compound; space group; theory; remark; calculated VBM–CBM gap [eV]
Tl3VO4; P63; DD-RSH-CAM with spin-orbit coupling; -; 3.71
Au8GeAs15; P1; DFT-r2SCAN; -; 0.00
IrAsTe; P213; DFT-HSE06; -; 1.45
SrHf20Se12; P21/m; DFT-r2SCAN; -; 0.00
Li10BaLa4Al4SiO20; Cm; DFT-HSE06; -; 6.39
Y3NiSi3; Imm2; DFT-r2SCAN; -; 0.00
Ba15V32Sb2O83(SeO3)15; P1; DFT-HSE06; -; 1.69
Y6AlGe2S14; P3; DFT-HSE06; -; 1.93
NdTbGaAlO6; P21; DFT-HSE06; 4f levels left out; 6.83
CdZn2F6; Pnma; DFT-r2SCAN; -; 3.77
LaPdH3; Pm-3m; DFT-r2SCAN; -; 0.00
Sr2CdF6; I4/mmm; DFT-HSE06; -; 6.55
Hf2GeSeS4; P3m1; DFT-HSE06; -; 1.26
Cu2Al2Se3S; C2; DFT-HSE06; -; 2.46
M'-LuTaO4; P2/c; DFT-HSE06; -; 5.79
Sr7Ir4O15; R32; DFT-r2SCAN; -; 0.08